First-principles data

With revTPSS, we obtain for tetragonal Ag2HgSiSe4 in #121 ([110]–[001] shear strain: +6.75%) (remark: doubtful: the gap is so narrow that the bands may be crossed or inverted) a computed Eg of 0.05 eV.